Simulation summary

formula	symmetry	case	method	result
RuO2	Fm-3m	at 3 GPa	PET-OMAD-S (machine-learned potential)	H − H_rutile 177.6 meV per atom
Dy2Fe12P7	P-6	-	PBE	V/N 12 Å^3/atom